With r²SCAN+rVV10, we obtain for Ca3EuBi2O [I4mm] a heat of formation of -1.76 eV/atom. With r²SCAN+rVV10 shifted to the HSE06 gap, we obtain for LaAgSnSe3 [#11] a theoretical blueshift of the absorption onset from the bandgap of 0.41 eV, a photon energy at which the direct absorption coefficient reaches 10 μm⁻¹ of 2.54 eV, a direct absorption coefficient at 589 nm of 2.2 per μm and an ideal solar cell efficiency for a 0.5 μm thick absorber with direct absorption only of 17.0 %. With DFT-r2SCAN, we obtain for ScHf3Cu2 [#99] a number of electrons per f.u. not assigned to any atom of 0.25. With DFT-r2SCAN, we obtain for La2CoCuGa [P21/m] a density of states at the Fermi level of 0.81 per eV per atom. With DFT-r2SCAN, we obtain for CsAc(HF2)2F2 [C2/c] an effective electron mass at 13° to the a* axis of 0.49 mₑ and an effective electron mass m*e (⊥ to that direction) of 0.50 mₑ. Calculations on Cs2TiH4F10 [#14] with DFT-r2SCAN yield a number of 2p electrons per fluorine atom in filled states of 5.6 and an occupied F 2p band center relative to the valence band maximum of -1.22 eV. Calculations on Sc2PdZn [#123] with DFT-r2SCAN yield an ε″ (interband, 0.5 eV) of 31, an ε″ (interband, 0.75 eV) of 32, an ε″ (interband, 1 eV) of 28, an ε″ (interband, 1.25 eV) of 18, an ε″ (interband, 1.5 eV) of 15 and an ε″ (interband, 2 eV) of 8.3. With GW (G0W0 from r²SCAN), we obtain for Ga3AsS3 [Cm] a theoretical lowest direct bandgap of 2.26 eV, a quasiparticle weight at the valence band maximum of 0.77, a quasi-particle pole strength at the conduction band bottom of 0.80, a theoretical electronic band gap Eg with SOC included of 2.11 eV and a theoretical minimum direct band gap with spin-orbit coupling of 2.26 eV. With DFT-r2SCAN, we obtain for SrZnHf2N4 [#63] a number of 3d electrons per zinc atom in filled states of 9.9, an occupied Zn 3d band center relative to the valence band maximum of -6.61 eV, a number of 5d electrons per hafnium atom in filled states of 2.1, an occupied Hf 5d band center relative to the valence band maximum of -3.36 eV, a number of 2p electrons per nitrogen atom in filled states of 4.4 and an occupied N 2p band center relative to the valence band maximum of -2.67 eV. Calculations on CaIrPN [#129] with DFT-r2SCAN yield a lightness in the CIE L*a*b* color space of 58, a CIELAB a* of 1, a b* coordinate in CIELAB colour space of 1 and a chroma C* of 2. With DFT-r2SCAN, we obtain for Sc4Ru2CuAl [#166] a bulk modulus B0 of 121 GPa. With DFT-r2SCAN, we obtain for Mg2Rh2Zn [#127] a Rh 4d partial density of states at the Fermi level per eV per Rh atom of 0.65 and a Zn 3d partial density of states at the Fermi level per eV per Zn atom of 0.020. Calculations on C11H15N3O3S [#2] with r²SCAN+rVV10 yield a number of 2p electrons per carbon atom in filled states of 2.9, an occupied C 2p band center relative to the valence band maximum of -4.76 eV, a number of 1s electrons per hydrogen atom in filled states of 0.6, an occupied H 1s band center relative to the valence band maximum of -5.44 eV, a number of 2p electrons per oxygen atom in filled states of 4.7 and an occupied O 2p band center relative to the valence band maximum of -4.16 eV. With DFT-HSE06, we obtain for Na6(PF6)F6 [#2] a theoretical lowest direct bandgap of 2.20 eV. Calculations on UTiO5 [C2/c] with DFT-r2SCAN yield a first-neighbor distance r(U–O) of 1.88 Å and a first-neighbor distance r(Ti–O) of 1.91 Å. With r²SCAN+rVV10, we obtain for Cs2Mn3Te4 [#72] a net magnetic moment μ of 0.00 μ_B/atom. With DFT-r2SCAN, we obtain for Y4Ir3Ga16 [#123] a mean imaginary part of the interband dielectric function from 800 to 2500 nm of 27. Calculations on BaCu2CrS4 [I222] with DFT-r2SCAN yield a ⟨V_Bader⟩(Ba) of 27.1 Å³, a ⟨V_Bader⟩(Cu) of 15.9 Å³, a ⟨V_Bader⟩(Cr) of 10.5 Å³ and a ⟨V_Bader⟩(S) of 27.6 Å³. Calculations on Sr3Mg4In4 [#71] with DFT-r2SCAN yield an optical absorption per unit volume of a small spherical particle in water between 400 and 700 nm of 16 μm²/μm³ and an optical absorption per unit volume of a small spherical particle in water between 700 and 1350 nm of 6.4 μm²/μm³. Calculations on C17H12BrClN2O [P-1] with r²SCAN+rVV10 yield a magnitude of the Br quadrupole coupling constant of 546 MHz, a Br NQR frequency ν_NQR (highest line) of 273 MHz, a Cl-site Vzz of 34.8 ×10²¹ V/m², a quadrupole asymmetry parameter for chlorine of 0.11, a magnitude of the Cl quadrupole coupling constant of 68.7 MHz and a Cl NQR frequency ν_NQR (highest line) of 34.4 MHz. Calculations on Zr6IrPd [#139] with DFT-r2SCAN yield an unscreened plasma energy of the conduction electrons of 3.65 eV, a lowest principal unscreened plasma frequency of 3.45 eV, a lowest bulk plasmon energy of 15.83 eV, a plasmonic quality factor −ε1/ε2 at 633 nm of 0.39, an αs (opaque sample) of 36 % and a visible transmittance T_vis at a film thickness of 10 nm of 22 %. Calculations on BaNiUSe3 [#63] with r²SCAN+rVV10 yield a spontaneous magnetization of 0.15 T. With DFT-r2SCAN, we obtain for AgAl4 [#87] an unscreened plasma energy of the conduction electrons of 9.54 eV, a lowest principal unscreened plasma frequency of 9.15 eV, a lowest bulk plasmon energy of 15.31 eV, a plasmonic quality factor −ε1/ε2 at 633 nm of 0.96, an αs (opaque sample) of 16 % and a visible transmittance T_vis at a film thickness of 10 nm of 11 %. Calculations on AuZn11In [#12] with DFT-r2SCAN yield a mean Bader effective charge QB of Au of -0.97 e, a mean Bader effective charge QB of Zn of 0.06 e and a mean Bader effective charge QB of In of 0.27 e.